Computed values

crystal & space group & case & functional & remark & result \\
\hline
NbPtSe4 & P2/m & on the lattice of NbPtS4 & PBE+D3(BJ) & - & average distance from each atom to its closest neighbor 2.532 Å; avg. NN distance at the Se site (3 neighbors) 2.547 Å \\
kyawthuite (bismuth antimonate) & - & shear strain of +2.4% between the [010] and [001] directions & DFT (PBEsol) & - & average distance from each atom to its closest neighbor 2.022 Å; shortest center-to-vertex distance in the O coordination polyhedron 1.965 Å; longest O–X distance (X = first-shell neighbor) 2.317 Å \\
AuAg$_2$Sn & No. 25 & under biaxial strain of +1.6% in the (010) plane, other dimensions fixed & DFT (PBEsol) & - & average distance from each atom to its closest neighbor 2.887 Å; shortest center-to-vertex distance in the Au coordination polyhedron 2.847 Å; longest Au–X distance (X = first-shell neighbor) 3.114 Å \\
SrAl$_2$ZrO$_6$ & No. 123 & using the BaAl$_2$ZrO$_6$ cell parameters & DFT (PBE) & - & average distance from each atom to its closest neighbor 2.024 Å; avg. NN distance at the Sr site (12 neighbors) 2.795 Å \\
SnSSe & - & 2D sheet, using the WSSe cell parameters & DFT (PBEsol) & - & average distance from each atom to its closest neighbor 2.618 Å; separation of the outermost nuclei along the surface normal 3.834 Å; avg. NN distance at the Sn site (6 neighbors) 2.670 Å \\
cubic scandium nitride & - & under biaxial strain of +3% in the (001) plane, other dimensions fixed & DFT (PBE) & - & average distance from each atom to its closest neighbor 2.255 Å; shortest center-to-vertex distance in the N coordination polyhedron 2.255 Å; longest N–X distance (X = first-shell neighbor) 2.323 Å \\
PtAl$_3$ & No. 123 & using the CuAl$_3$ cell parameters & DFT (PBE) & - & average distance from each atom to its closest neighbor 2.702 Å; avg. NN distance at the Pt site (12 neighbors) 2.713 Å \\
Cu$_2$GaAlTe$_4$ & No. 82 & uniaxial [100] strain of +2.4%, laterally clamped & DFT (PBE) & - & average distance from each atom to its closest neighbor 2.640 Å; shortest center-to-vertex distance in the Cu coordination polyhedron 2.621 Å; longest Cu–X distance (X = first-shell neighbor) 2.623 Å \\
K$_2$HgO$_2$ & No. 139 & under biaxial strain of -3% in the (110) plane, other dimensions fixed & DFT (PBEsol) & - & average distance from each atom to its closest neighbor 2.174 Å; shortest center-to-vertex distance in the K coordination polyhedron 2.513 Å; longest K–X distance (X = first-shell neighbor) 2.760 Å \\
barium zirconate (BaZrO$_3$) & No. 140 & using the SrZrO$_3$ cell parameters & DFT (PBE) & - & average distance from each atom to its closest neighbor 2.214 Å; avg. NN distance at the Ba site (8 neighbors) 2.840 Å \\
NaBiO3 & R3c & on the lattice of NaNbO3 & DFT-LDA & doubtful & average distance from each atom to its closest neighbor 2.044 Å; avg. NN distance at the Bi site (6 neighbors) 2.058 Å \\
copper(I) bromide (CuBr) & - & 2D sheet, using the CuI cell parameters & DFT (PBE) & - & average distance from each atom to its closest neighbor 2.537 Å; separation of the outermost nuclei along the surface normal 2.961 Å; avg. NN distance at the Br site (4 neighbors) 2.537 Å \\
Ge2AlTaO6 & P4/mmm & on the lattice of Sn2AlTaO6 & DFT (PBEsol) & - & average distance from each atom to its closest neighbor 2.043 Å; avg. NN distance at the Ge site (4 neighbors) 2.491 Å \\
palladium selenite (PdSeO$_3$) & - & 2D sheet, -1.5% equibiaxial in-plane strain & DFT (PBEsol) & - & average distance from each atom to its closest neighbor 1.788 Å; separation of the outermost nuclei along the surface normal 4.019 Å; shortest center-to-vertex distance in the Pd coordination polyhedron 2.005 Å; longest Pd–X distance (X = first-shell neighbor) 2.018 Å \\
Hf$_2$S$_2$SeTe & - & 2D sheet, +1.2% equibiaxial in-plane strain & DFT (PBEsol) & - & average distance from each atom to its closest neighbor 2.609 Å; separation of the outermost nuclei along the surface normal 3.228 Å; shortest center-to-vertex distance in the S coordination polyhedron 2.519 Å; longest S–X distance (X = first-shell neighbor) 2.542 Å \\
yttrium niobate (YNbO$_4$) & No. 115 & - & DFT-LDA & doubtful & average distance from each atom to its closest neighbor 2.084 Å \\
indium monoselenide (InSe) & No. 140 & using the InTe cell parameters & r2SCAN meta-GGA & - & average distance from each atom to its closest neighbor 2.894 Å; avg. NN distance at the Se site (2 neighbors) 2.657 Å \\
Ga$_3$PAsSb & No. 8 & using the In$_3$PAsSb cell parameters & DFT (PBEsol) & - & average distance from each atom to its closest neighbor 2.595 Å; avg. NN distance at the Ga site (4 neighbors) 2.671 Å \\
CoNi$_3$SiPb$_3$ & No. 6 & using the CoNi$_3$SiGe$_3$ cell parameters & DFT (PBEsol) & - & average distance from each atom to its closest neighbor 2.272 Å; first-shell ⟨d⟩ at the Pb site 2.516 Å \\
Sb$_3$GaAs$_4$ & No. 160 & using the In$_3$GaAs$_4$ cell parameters & DFT (PBE) & - & average distance from each atom to its closest neighbor 2.747 Å; avg. NN distance at the Sb site (4 neighbors) 2.801 Å \\
Ru$_{11}$Rh & No. 38 & under biaxial strain of +2.4% in the (010) plane, other dimensions fixed & r2SCAN meta-GGA & - & average distance from each atom to its closest neighbor 2.680 Å; shortest center-to-vertex distance in the Rh coordination polyhedron 2.702 Å; longest Rh–X distance (X = first-shell neighbor) 2.787 Å \\
Ti3Pt2NiGe3 & I-4m2 & +3.6% biaxial strain in the (001) plane, other dimensions held & r2SCAN meta-GGA & - & average distance from each atom to its closest neighbor 2.575 Å; shortest center-to-vertex distance in the Ni coordination polyhedron 2.541 Å; longest Ni–X distance (X = first-shell neighbor) 2.546 Å \\
CoCuMo$_2$ & No. 123 & using the CoCuAl$_2$ cell parameters & DFT (PBEsol) & - & average distance from each atom to its closest neighbor 2.492 Å; avg. NN distance at the Mo site (13 neighbors) 2.639 Å \\
RuGe & No. 221 & using the RuSi cell parameters & DFT (PBE) & - & average distance from each atom to its closest neighbor 2.542 Å; avg. NN distance at the Ge site (8 neighbors) 2.542 Å \\
Cd$_2$SeTe & No. 31 & shear strain of +2.25% between the [001] and [100] directions & r2SCAN meta-GGA & - & average distance from each atom to its closest neighbor 2.702 Å; shortest center-to-vertex distance in the Te coordination polyhedron 2.809 Å; longest Te–X distance (X = first-shell neighbor) 2.835 Å \\
Fe$_3$Ni$_5$Zn$_2$ & No. 123 & shear strain of +2.25% between the [100] and [001] directions & DFT (PBE) & - & average distance from each atom to its closest neighbor 2.497 Å; shortest center-to-vertex distance in the Zn coordination polyhedron 2.529 Å; longest Zn–X distance (X = first-shell neighbor) 2.582 Å \\
indium arsenide (InAs) & No. 186 & using the InSb cell parameters & DFT (PBEsol) & - & average distance from each atom to its closest neighbor 2.817 Å; avg. NN distance at the As site (4 neighbors) 2.823 Å \\
CaMn$_2$P$_2$ & No. 164 & using the SrMn$_2$P$_2$ cell parameters & DFT (PBEsol) & - & average distance from each atom to its closest neighbor 2.414 Å; avg. NN distance at the Ca site (6 neighbors) 2.986 Å \\
Cd5ZnS6 & R3 & on the lattice of Cd5ZnSe6 & DFT (PBEsol) & - & average distance from each atom to its closest neighbor 2.546 Å; avg. NN distance at the S site (4 neighbors) 2.605 Å \\
TiYAl$_2$O$_6$ & No. 164 & shear strain of +4.5% between the [1-100] and [0001] directions & DFT (PBE) & - & average distance from each atom to its closest neighbor 1.931 Å; shortest center-to-vertex distance in the Al coordination polyhedron 1.857 Å; longest Al–X distance (X = first-shell neighbor) 1.915 Å \\
Ti$_2$TaNbW$_4$ & No. 10 & uniaxial [100] strain of +1.5%, laterally clamped & DFT (PBEsol) & - & average distance from each atom to its closest neighbor 2.736 Å; shortest center-to-vertex distance in the Ti coordination polyhedron 2.748 Å; longest Ti–X distance (X = first-shell neighbor) 2.812 Å \\
WTeO$_6$ & No. 4 & - & DFT (PBEsol) & doubtful & average distance from each atom to its closest neighbor 1.876 Å \\